First-principles data

La5Al4Br4 [I4/mcm]; r²SCAN+rVV10; absorption of a small sphere in water (400 to 700 nm) 23 μm²/μm³; absorption of a small sphere in water (700 to 1350 nm) 7.3 μm²/μm³